Relaxed structures from a DFT study of Sb on Si's site next to a vacancy of Si in Si (Fd-3m)

They can include metastable forms and reference structures, such as a clean host or a free molecule. Learned potentials proposed many of the starting structures, and made any amorphous part.

A periodic cell (SbSi254, charge +1, net moment 2 μB), relaxed in r2SCAN:
255
Lattice="-10.8885 10.8885 10.8885 10.8885 -10.8885 10.8885 10.8885 10.8885 -10.8885" pbc="T T T"
Si 9.528 9.528 -9.526
Si 10.891 8.17 -8.166
Si 8.165 10.888 -8.166
Si 9.533 6.812 -6.803
Si 6.804 9.528 -6.806
Si 5.445 5.449 -5.443
Si 10.89 5.446 -5.444
Si 8.165 8.166 -5.445
Si 9.532 4.088 -4.079
Si 14.973 4.083 -4.085
Si 6.805 6.808 -4.08
Si 12.253 6.806 -4.084
Si 4.081 9.526 -4.081
Si 9.526 9.528 -4.086
Si 6.801 12.25 -4.087
Si 5.442 2.727 -2.714
Si 10.89 2.723 -2.721
Si 8.165 5.445 -2.721
Si 13.61 5.446 -2.722
Si 5.442 8.166 -2.721
Si 10.888 8.161 -2.726
Si 2.721 10.887 -2.721
Si 8.162 10.885 -2.727
Si 5.447 13.612 -2.723
Si 2.721 16.322 -2.706
Si 4.083 1.363 -1.356
Si 9.534 1.363 -1.353
Si 14.973 1.36 -1.362
Si 6.805 4.087 -1.356
Si 12.251 4.084 -1.361
Si 4.082 6.801 -1.364
Si 9.528 6.805 -1.36
Si 1.36 9.526 -1.361
Si 6.803 9.526 -1.361
Si 4.08 12.251 -1.362
Si 9.519 12.252 -1.372
Si 1.358 14.963 -1.351
Si 4.083 17.692 -1.354
Si -0.003 0.002 0.002
Si 5.442 -0.001 0.004
Si 10.89 -0.001 0.005
Si 2.719 2.725 0.002
Si 8.16 2.717 0.001
Si 13.608 2.718 -0.002
Si 19.05 2.722 -0.003
Si 5.441 5.445 0.002
Si 10.878 5.432 -0.003
Si 16.316 5.44 -0.006
Si 13.58 8.142 0.001
Si 2.721 8.164 -0.002
Si 8.164 8.163 -0.001
Si 0.002 10.89 -0.001
Si 5.444 10.89 -0.002
Si 10.878 10.873 -0.019
Si 2.723 13.607 0.006
Si 8.168 13.606 0
Si 0.005 16.338 0.001
Si 4.083 -1.362 1.364
Si 9.527 -1.361 1.364
Si 14.971 -1.36 1.358
Si 1.353 1.368 1.36
Si 6.802 1.358 1.364
Si 12.25 1.36 1.365
Si 17.694 1.359 1.36
Si 4.082 4.083 1.362
Si 9.519 4.075 1.363
Si 14.968 4.077 1.362
Si 1.361 6.805 1.36
Si 6.803 6.804 1.362
Si 12.237 6.795 1.36
Si -1.358 9.532 1.362
Si 4.082 9.527 1.358
Si 9.525 9.521 1.362
Si 1.361 12.248 1.365
Si 6.804 12.248 1.361
Si -1.354 14.981 1.363
Si 4.084 14.97 1.364
Si 1.364 17.696 1.364
Si 10.887 -2.722 2.724
Si 16.331 -2.721 2.721
Si 2.718 0.004 2.724
Si 8.164 -0.002 2.724
Si 13.61 -0.002 2.723
Si -0.012 2.734 2.724
Si 5.44 2.719 2.723
Si 10.883 2.717 2.722
Si 16.328 2.716 2.72
Si 2.721 5.445 2.722
Si 8.156 5.433 2.721
Si 13.594 5.429 2.716
Si 10.867 8.138 2.723
Si 0.003 8.171 2.719
Si 5.444 8.167 2.721
Si -2.71 10.906 2.716
Si 2.723 10.887 2.722
Si 8.165 10.884 2.719
Si 0.003 13.615 2.721
Si 5.445 13.61 2.723
Si -2.712 16.344 2.721
Si 2.724 16.333 2.723
Si 4.085 -4.085 4.084
Si 14.971 -4.08 4.084
Si 1.361 -1.359 4.083
Si 6.805 -1.364 4.084
Si 12.249 -1.362 4.084
Si -1.364 1.363 4.081
Si 4.08 1.361 4.083
Si 9.524 1.358 4.085
Si 14.97 1.358 4.085
Si 1.358 4.086 4.082
Si 6.799 4.077 4.085
Si 12.241 4.075 4.089
Si 17.684 4.085 4.076
Si -1.366 6.815 4.076
Si 4.082 6.807 4.082
Si 9.51 6.788 4.089
Si 14.925 6.803 4.091
Si 1.362 9.529 4.084
Si 6.804 9.527 4.083
Si 12.228 9.462 4.103
Si -4.083 9.574 4.09
Si 4.084 12.249 4.083
Si 9.531 12.241 4.078
Si -1.355 12.259 4.089
Si -4.068 14.991 4.089
Si 1.363 14.973 4.084
Si 5.446 -5.445 5.445
Si 2.723 -2.722 5.443
Si 8.165 -2.725 5.446
Si 13.608 -2.722 5.445
Si -0.001 0.001 5.444
Si 5.443 -0.001 5.443
Si 10.887 -0.001 5.445
Si 16.33 -0.003 5.444
Si -2.724 2.724 5.443
Si 2.72 2.723 5.445
Si 8.164 2.719 5.445
Si 13.607 2.716 5.446
Si -5.438 5.443 5.447
Si -0.003 5.447 5.442
Si 5.445 5.446 5.442
Si 10.883 5.438 5.449
Si -2.723 8.16 5.447
Si 2.724 8.169 5.443
Si 8.164 8.165 5.444
Si 0.003 10.893 5.444
Si 5.445 10.889 5.444
Si -2.718 13.618 5.448
Si 2.722 13.611 5.443
Si 13.594 8.148 5.487
Si -5.428 10.905 5.485
Si 6.802 -4.082 6.808
Si 12.249 -4.086 6.805
Si 4.082 -1.361 6.803
Si 9.526 -1.363 6.805
Si 1.362 1.36 6.805
Si 6.803 1.358 6.805
Si 12.246 1.358 6.809
Si -1.365 4.087 6.801
Si 4.082 4.086 6.802
Si 9.523 4.078 6.809
Si 14.961 4.083 6.806
Si -4.091 6.812 6.808
Si 1.358 6.811 6.8
Si 6.803 6.806 6.807
Si 12.236 6.784 6.833
Si -6.807 9.529 6.814
Si -1.364 9.539 6.804
Si 4.084 9.529 6.805
Si 9.535 9.522 6.798
Si 6.808 12.249 6.803
Si -4.065 12.264 6.831
Si 1.363 12.252 6.807
Si 8.164 -5.443 8.166
Si 13.609 -5.449 8.162
Si 5.439 -2.718 8.17
Si 10.887 -2.722 8.166
Si 2.725 -0.003 8.168
Si 8.163 0 8.168
Si 0.001 2.722 8.163
Si 5.448 2.723 8.164
Si 10.887 2.72 8.169
Si -2.722 5.444 8.168
Si 8.166 5.445 8.167
Si 2.725 5.451 8.159
Si -5.447 8.168 8.176
Si -0.004 8.165 8.163
Si 5.445 8.168 8.166
Si 10.884 8.167 8.175
Si -8.168 10.89 8.175
Si -2.715 10.89 8.181
Si 2.722 10.889 8.165
Si 8.171 10.888 8.161
Si 5.443 13.61 8.164
Si 6.803 -6.804 9.525
Si 12.248 -6.807 9.525
Si 4.077 -4.07 9.534
Si 9.524 -4.082 9.526
Si 1.367 -1.367 9.526
Si 6.79 -1.355 9.535
Si 4.087 1.354 9.527
Si 9.524 1.359 9.529
Si -4.084 4.084 9.529
Si 1.358 4.094 9.515
Si 6.804 4.084 9.528
Si -1.363 6.807 9.528
Si 4.083 6.809 9.526
Si 9.524 6.805 9.532
Si -9.529 9.527 9.533
Si -4.083 9.528 9.534
Si 1.358 9.531 9.525
Si 6.809 9.528 9.524
Si 10.886 -5.441 10.886
Si 8.168 -2.706 10.882
Si 5.467 0.029 10.893
Si 2.737 2.736 10.868
Si 8.176 2.734 10.886
Si -5.442 5.442 10.893
Si 0.003 5.444 10.888
Si 5.446 5.449 10.887
Si -8.165 8.167 10.892
Si -2.721 8.165 10.893
Si 2.719 8.167 10.885
Si 8.165 8.169 10.89
Si 5.446 10.888 10.885
Si 9.511 -6.79 12.241
Si 6.766 -4.045 12.217
Si 1.368 1.356 12.181
Si 6.813 1.376 12.25
Si -1.341 4.063 12.244
Si 4.087 4.089 12.25
Si 1.36 6.809 12.249
Si -4.074 6.796 12.252
Si 6.806 6.809 12.251
Sb 3.061 -0.338 13.342
Si 8.143 -5.422 13.617
Si 0.032 2.691 13.616
Si 5.47 2.747 13.612
Si -2.708 5.429 13.613
Si 2.724 5.448 13.608
Si -5.44 8.161 13.613
Si 5.479 -2.758 13.709
Si 4.146 1.385 14.991
Si -4.08 4.079 14.972
Si 1.369 4.082 14.966
Si -1.359 6.802 14.972
Si 0.012 0.001 16.324
Si -2.717 2.719 16.331
Si 2.719 2.712 16.324
Si 0.001 5.44 16.332
Si 1.366 1.357 17.693
Si -1.361 4.082 17.693
Si 4.087 4.077 17.687
Si 0 2.721 19.052
Si -1.36 1.361 20.413

A periodic cell (SbSi254, charge +1, net moment 2 μB), relaxed in HSE06:
255
Lattice="-10.8781 10.8781 10.8781 10.8781 -10.8781 10.8781 10.8781 10.8781 -10.8781" pbc="T T T"
Si 9.517 9.519 -9.518
Si 10.88 8.163 -8.159
Si 9.523 6.805 -6.798
Si 5.44 5.443 -5.438
Si 10.88 5.441 -5.44
Si 8.157 8.159 -5.441
Si 9.523 4.084 -4.076
Si 6.799 6.802 -4.077
Si 12.24 6.801 -4.082
Si 4.078 9.518 -4.079
Si 9.517 9.52 -4.083
Si 6.795 12.24 -4.084
Si 5.438 2.726 -2.709
Si 10.88 2.721 -2.718
Si 8.158 5.441 -2.719
Si 13.595 5.441 -2.722
Si 5.438 8.159 -2.719
Si 10.879 8.155 -2.723
Si 2.719 10.877 -2.721
Si 8.155 10.876 -2.726
Si 5.441 13.601 -2.723
Si 2.718 16.308 -2.704
Si 4.079 1.362 -1.354
Si 9.526 1.363 -1.351
Si 14.958 1.36 -1.362
Si 6.8 4.085 -1.354
Si 12.239 4.082 -1.36
Si 4.079 6.796 -1.363
Si 9.519 6.801 -1.36
Si 6.797 9.52 -1.361
Si 4.077 12.241 -1.363
Si 9.511 12.24 -1.37
Si 1.356 14.949 -1.351
Si 4.078 17.675 -1.352
Si 1.357 20.396 -1.354
Si -0.004 0.003 0.002
Si 5.437 0 0.004
Si 10.881 -0.002 0.004
Si 2.716 2.723 0.002
Si 8.154 2.716 0.001
Si 13.595 2.716 -0.003
Si 19.031 2.721 -0.004
Si 5.437 5.442 0.002
Si 10.867 5.429 -0.005
Si 16.297 5.433 -0.012
Si 13.574 8.135 0.002
Si 2.719 8.158 -0.004
Si 8.156 8.157 -0.002
Si 0.003 10.881 -0.003
Si 5.439 10.881 -0.004
Si 10.868 10.861 -0.02
Si 2.721 13.594 0.004
Si 8.16 13.593 -0.001
Si 0.003 16.322 0.001
Si 4.079 -1.36 1.362
Si 9.519 -1.361 1.362
Si 1.35 1.369 1.359
Si 6.796 1.358 1.362
Si 12.239 1.359 1.362
Si 17.676 1.359 1.357
Si 4.078 4.08 1.36
Si 9.511 4.073 1.361
Si 14.953 4.074 1.359
Si 1.361 6.799 1.357
Si 6.797 6.8 1.361
Si 12.224 6.791 1.358
Si -1.354 9.522 1.359
Si 4.079 9.519 1.356
Si 9.515 9.514 1.361
Si 1.36 12.236 1.362
Si 6.797 12.238 1.359
Si -1.354 14.964 1.361
Si 4.079 14.956 1.362
Si 1.361 17.679 1.362
Si 10.878 -2.721 2.72
Si 16.315 -2.719 2.718
Si 2.714 0.005 2.719
Si 8.158 -0.002 2.72
Si 13.598 -0.002 2.719
Si 19.035 0 2.719
Si -0.015 2.734 2.72
Si 5.435 2.717 2.719
Si 10.873 2.715 2.718
Si 16.312 2.715 2.716
Si 2.719 5.44 2.719
Si 8.148 5.43 2.718
Si 13.577 5.423 2.709
Si 10.855 8.132 2.72
Si 0.005 8.163 2.716
Si 5.438 8.161 2.718
Si -2.703 10.898 2.709
Si 2.721 10.877 2.719
Si 8.156 10.875 2.717
Si 0.004 13.602 2.718
Si 5.44 13.597 2.72
Si -2.711 16.327 2.718
Si 2.721 16.318 2.72
Si 4.081 -4.08 4.078
Si 14.957 -4.078 4.08
Si 1.359 -1.357 4.078
Si 6.799 -1.362 4.078
Si 12.238 -1.361 4.079
Si 17.675 -1.359 4.078
Si -1.364 1.363 4.076
Si 4.076 1.36 4.078
Si 9.516 1.357 4.08
Si 14.955 1.357 4.08
Si 1.356 4.083 4.076
Si 6.792 4.074 4.08
Si 12.228 4.071 4.085
Si 17.666 4.082 4.071
Si -1.363 6.809 4.071
Si 4.078 6.8 4.078
Si 9.5 6.783 4.086
Si 14.897 6.794 4.091
Si 1.362 9.52 4.08
Si 6.797 9.518 4.08
Si 12.209 9.455 4.106
Si -4.074 9.578 4.091
Si -1.352 12.248 4.085
Si 4.08 12.237 4.079
Si 9.521 12.23 4.074
Si -4.064 14.975 4.086
Si 1.362 14.96 4.08
Si 5.441 -5.439 5.438
Si 2.72 -2.718 5.436
Si 8.158 -2.722 5.438
Si 13.596 -2.72 5.439
Si -0.002 0.003 5.437
Si 5.437 -0.001 5.436
Si 10.878 0 5.437
Si 16.315 -0.002 5.438
Si -2.723 2.723 5.436
Si 2.716 2.721 5.437
Si 8.156 2.717 5.438
Si 13.594 2.715 5.438
Si -5.433 5.441 5.441
Si -0.004 5.442 5.436
Si 5.438 5.44 5.437
Si 10.871 5.434 5.444
Si -2.722 8.152 5.441
Si 2.721 8.16 5.438
Si 8.154 8.157 5.44
Si 0.004 10.882 5.439
Si 5.439 10.879 5.439
Si -2.714 13.604 5.444
Si 2.719 13.598 5.437
Si 13.577 8.144 5.486
Si -5.425 10.898 5.486
Si 6.797 -4.077 6.799
Si 12.238 -4.082 6.796
Si 4.078 -1.359 6.794
Si 9.518 -1.361 6.796
Si 1.359 1.359 6.797
Si 6.796 1.357 6.796
Si 12.235 1.357 6.8
Si -1.364 4.083 6.794
Si 4.077 4.08 6.795
Si 9.513 4.074 6.802
Si 14.946 4.081 6.797
Si -4.087 6.806 6.802
Si 1.357 6.802 6.794
Si 6.795 6.798 6.801
Si 12.222 6.777 6.828
Si -6.801 9.52 6.812
Si -1.362 9.529 6.798
Si 4.079 9.519 6.799
Si 9.523 9.513 6.794
Si 1.362 12.24 6.801
Si 6.801 12.237 6.797
Si -4.058 12.253 6.828
Si -6.794 14.952 6.794
Si 4.08 14.958 6.796
Si 10.877 -8.158 8.157
Si 8.156 -5.437 8.156
Si 13.597 -5.443 8.154
Si 5.435 -2.716 8.158
Si 10.877 -2.719 8.155
Si 2.721 -0.002 8.157
Si 8.157 0.002 8.156
Si 0 2.719 8.154
Si 5.442 2.718 8.155
Si 10.877 2.717 8.16
Si -2.72 5.439 8.159
Si 2.721 5.442 8.152
Si 8.156 5.439 8.159
Si -5.441 8.16 8.169
Si -0.004 8.156 8.155
Si 5.438 8.159 8.159
Si 10.871 8.159 8.169
Si -8.161 10.88 8.169
Si -2.71 10.879 8.175
Si 2.72 10.878 8.158
Si 8.161 10.878 8.154
Si 5.438 13.598 8.155
Si 9.518 -9.518 9.516
Si 6.798 -6.798 9.514
Si 12.237 -6.799 9.516
Si 4.073 -4.067 9.52
Si 9.517 -4.079 9.514
Si 1.369 -1.364 9.518
Si 6.787 -1.354 9.52
Si 12.238 -1.361 9.516
Si 4.083 1.35 9.518
Si 9.516 1.358 9.518
Si -4.08 4.08 9.519
Si 1.357 4.085 9.508
Si 6.796 4.078 9.518
Si -1.361 6.799 9.519
Si 4.078 6.8 9.517
Si 9.512 6.797 9.524
Si -4.078 9.519 9.526
Si 1.357 9.52 9.515
Si 6.801 9.518 9.515
Si 10.876 -5.434 10.874
Si 8.164 -2.7 10.866
Si 5.462 0.023 10.88
Si 2.736 2.729 10.858
Si 8.168 2.73 10.873
Si -5.437 5.437 10.882
Si 0.004 5.437 10.877
Si 5.44 5.441 10.877
Si -8.159 8.16 10.882
Si -2.718 8.156 10.882
Si 2.716 8.158 10.875
Si 8.156 8.16 10.88
Si 5.44 10.878 10.875
Si 9.5 -6.781 12.228
Si 6.763 -4.044 12.192
Si 1.373 1.346 12.172
Si 6.806 1.373 12.236
Si -1.337 4.056 12.233
Si 4.083 4.082 12.239
Si -4.07 6.789 12.24
Si 1.359 6.8 12.237
Si 6.797 6.8 12.239
Si 4.078 9.518 12.234
Sb 3.05 -0.332 13.355
Si 8.133 -5.414 13.604
Si 0.035 2.684 13.603
Si 5.465 2.742 13.598
Si -2.704 5.423 13.598
Si 2.722 5.441 13.595
Si -5.435 8.154 13.598
Si 5.495 -2.776 13.719
Si 4.143 1.387 14.984
Si -4.076 4.076 14.957
Si 1.367 4.076 14.952
Si -1.357 6.795 14.956
Si 0.006 0.004 16.313
Si -2.715 2.718 16.315
Si 2.715 2.712 16.313
Si 0.001 5.434 16.315
Si 1.363 1.356 17.679
Si -1.359 4.078 17.675

A periodic cell (SbSi254, charge +1), relaxed in HSE06:
255
Lattice="-10.8781 10.8781 10.8781 10.8781 -10.8781 10.8781 10.8781 10.8781 -10.8781" pbc="T T T"
Si 10.874 10.88 -10.874
Si 9.515 9.518 -9.517
Si 10.877 8.16 -8.16
Si 9.521 6.802 -6.799
Si 6.798 9.518 -6.798
Si 9.512 12.242 -6.803
Si 5.44 5.44 -5.437
Si 10.879 5.441 -5.44
Si 8.16 8.158 -5.438
Si 5.438 10.877 -5.439
Si 4.083 4.086 -4.069
Si 9.523 4.084 -4.076
Si 6.801 6.8 -4.077
Si 12.241 6.801 -4.084
Si 4.079 9.518 -4.079
Si 9.522 9.521 -4.08
Si 6.796 12.24 -4.083
Si 5.44 2.728 -2.706
Si 10.881 2.724 -2.717
Si 2.719 5.444 -2.714
Si 8.163 5.443 -2.717
Si 13.597 5.433 -2.734
Si 5.44 8.159 -2.719
Si 10.887 8.158 -2.719
Si 2.719 10.878 -2.721
Si 8.158 10.877 -2.724
Si 5.442 13.601 -2.722
Si 2.716 16.307 -2.701
Si 4.081 1.363 -1.351
Si 14.957 1.359 -1.361
Si 20.394 1.359 -1.357
Si 1.36 4.081 -1.357
Si 6.803 4.087 -1.353
Si 12.243 4.086 -1.359
Si 4.08 6.802 -1.357
Si 9.525 6.806 -1.358
Si 1.36 9.518 -1.361
Si 6.8 9.519 -1.361
Si 4.077 12.24 -1.363
Si 9.517 12.237 -1.368
Si 4.078 17.674 -1.351
Si 1.356 20.395 -1.351
Si 9.528 1.365 -1.35
Si 1.354 14.947 -1.35
Si 5.441 0.003 0.005
Si 10.882 -0.001 0.005
Si 16.314 0 0
Si 2.718 2.723 0.004
Si 8.165 2.727 0.003
Si 13.595 2.718 -0.003
Si 19.031 2.719 -0.001
Si 0 5.444 -0.001
Si 5.439 5.444 0.004
Si 16.302 5.428 -0.016
Si 10.893 5.456 0
Si 2.719 8.161 0
Si 8.16 8.16 0
Si 0.001 10.88 -0.003
Si 5.44 10.879 -0.003
Si 10.876 10.866 -0.012
Si 2.719 13.593 0.005
Si 2.716 19.034 0.005
Si 4.078 -1.359 1.362
Si 9.521 -1.36 1.361
Si 1.351 1.368 1.36
Si 6.803 1.364 1.362
Si 12.24 1.36 1.363
Si 17.674 1.358 1.359
Si 4.079 4.082 1.361
Si 9.528 4.089 1.361
Si 14.955 4.075 1.359
Si 1.361 6.801 1.359
Si 6.8 6.801 1.362
Si 12.267 6.831 1.359
Si -1.356 9.52 1.359
Si 4.08 9.52 1.359
Si 9.519 9.517 1.362
Si 1.359 12.235 1.363
Si 6.799 12.236 1.358
Si 4.079 14.954 1.361
Si 1.355 17.672 1.362
Si 16.316 -2.72 2.72
Si 2.715 0.004 2.719
Si 8.16 0 2.718
Si 13.599 -0.001 2.719
Si 19.033 0 2.719
Si -0.013 2.732 2.72
Si 5.437 2.72 2.718
Si 10.876 2.719 2.718
Si 16.312 2.715 2.718
Si 2.719 5.442 2.719
Si 8.154 5.434 2.719
Si 13.583 5.428 2.709
Si 10.867 8.145 2.723
Si 0.004 8.163 2.718
Si 5.439 8.16 2.72
Si -2.709 10.892 2.709
Si 2.72 10.876 2.719
Si 8.157 10.876 2.719
Si 0 13.599 2.718
Si 5.44 13.594 2.718
Si -2.715 16.322 2.719
Si 2.719 16.315 2.718
Si 14.958 -4.079 4.081
Si 1.358 -1.357 4.075
Si 6.8 -1.36 4.075
Si 12.241 -1.361 4.077
Si 4.076 1.361 4.075
Si 9.517 1.359 4.079
Si 14.956 1.358 4.082
Si 1.355 4.085 4.075
Si 6.795 4.076 4.079
Si 12.23 4.076 4.084
Si 17.665 4.084 4.073
Si -1.365 6.81 4.073
Si 4.079 6.799 4.08
Si 9.509 6.788 4.082
Si 14.898 6.8 4.092
Si 1.361 9.52 4.082
Si 6.798 9.517 4.081
Si 12.187 9.473 4.138
Si -4.081 9.577 4.092
Si -1.357 12.245 4.084
Si 4.08 12.235 4.077
Si 9.516 12.234 4.08
Si -4.069 14.967 4.082
Si 1.36 14.958 4.079
Si 10.878 -5.44 5.439
Si 2.719 -2.719 5.432
Si 8.162 -2.721 5.43
Si 13.598 -2.72 5.439
Si -0.003 0.002 5.434
Si 5.438 0 5.432
Si 10.882 0 5.433
Si -2.723 2.724 5.437
Si 2.716 2.722 5.434
Si 8.157 2.718 5.438
Si 13.594 2.718 5.439
Si -5.433 5.444 5.442
Si -0.005 5.442 5.437
Si 5.439 5.437 5.44
Si 10.873 5.435 5.444
Si -2.725 8.152 5.442
Si 2.721 8.159 5.439
Si 8.157 8.157 5.441
Si 0.001 10.881 5.439
Si 5.439 10.877 5.439
Si -2.717 13.603 5.444
Si 2.718 13.594 5.433
Si 5.44 16.313 5.43
Si 13.574 8.151 5.488
Si -5.432 10.901 5.488
Si 6.804 -4.085 6.784
Si 12.239 -4.08 6.798
Si 4.079 -1.36 6.789
Si 9.523 -1.363 6.789
Si 1.356 1.363 6.789
Si 6.796 1.356 6.794
Si 12.235 1.358 6.801
Si -1.364 4.083 6.796
Si 4.076 4.075 6.798
Si 9.513 4.074 6.803
Si 14.946 4.082 6.799
Si -4.087 6.806 6.805
Si 1.357 6.801 6.795
Si 6.797 6.796 6.801
Si 12.223 6.779 6.83
Si -6.802 9.521 6.817
Si -1.363 9.529 6.799
Si 4.079 9.518 6.799
Si 9.511 9.514 6.809
Si 1.361 12.241 6.801
Si 6.799 12.236 6.798
Si -4.06 12.252 6.829
Si 4.082 14.952 6.788
Si 5.445 -2.726 8.136
Si 2.718 0.001 8.144
Si 8.164 0 8.144
Si 10.874 -8.155 8.165
Si 8.158 -5.439 8.154
Si 10.879 -2.718 8.154
Si 0 2.719 8.154
Si 5.439 2.71 8.16
Si 10.874 2.716 8.162
Si -2.72 5.439 8.161
Si 2.72 5.439 8.154
Si 8.154 5.434 8.162
Si -5.442 8.161 8.172
Si -0.004 8.155 8.156
Si 5.438 8.158 8.159
Si 10.869 8.157 8.172
Si -8.162 10.881 8.174
Si -2.71 10.881 8.177
Si 2.719 10.878 8.157
Si 8.153 10.878 8.164
Si 5.437 13.596 8.154
Si 6.801 -6.802 9.511
Si 4.089 -4.083 9.494
Si 9.521 -4.082 9.511
Si 1.381 -1.355 9.52
Si 6.802 -1.37 9.494
Si 4.074 1.338 9.52
Si 9.511 1.354 9.519
Si -4.079 4.079 9.52
Si 1.36 4.08 9.511
Si 6.791 4.072 9.52
Si -1.36 6.798 9.52
Si 4.078 6.798 9.517
Si 9.51 6.794 9.526
Si -4.077 9.519 9.527
Si 1.357 9.52 9.516
Si 6.795 9.517 9.521
Si 2.758 -2.724 10.846
Si 5.443 -0.04 10.846
Si 8.17 -2.705 10.862
Si -2.715 2.715 10.878
Si 2.731 2.721 10.867
Si 8.142 2.704 10.878
Si -5.437 5.436 10.883
Si 0.004 5.434 10.878
Si 5.437 5.437 10.878
Si 10.87 5.432 10.881
Si -2.717 8.156 10.883
Si 2.718 8.157 10.875
Si 8.154 8.158 10.882
Si 9.503 -6.784 12.229
Si 6.774 -4.055 12.188
Si 6.766 1.33 12.237
Si 1.362 1.357 12.196
Si -1.344 4.063 12.236
Si 4.08 4.078 12.24
Si 9.508 4.07 12.239
Si -4.073 6.792 12.24
Si 1.361 6.798 12.236
Si 6.796 6.797 12.24
Si 4.077 9.517 12.237
Sb 3.009 -0.29 13.419
Si 8.139 -5.42 13.604
Si 0.022 2.697 13.609
Si 5.452 2.73 13.601
Si -2.708 5.427 13.597
Si 2.721 5.44 13.597
Si -5.437 8.156 13.597
Si 0.003 8.157 13.596
Si 5.515 -2.796 13.715
Si 4.124 1.411 15.016
Si -4.077 4.075 14.953
Si 1.364 4.081 14.958
Si -6.799 6.797 14.953
Si -1.356 6.796 14.953
Si -0.013 0.011 16.338
Si -2.719 2.719 16.317
Si 2.707 2.732 16.338
Si 1.358 1.361 17.691
Si -1.359 4.078 17.676
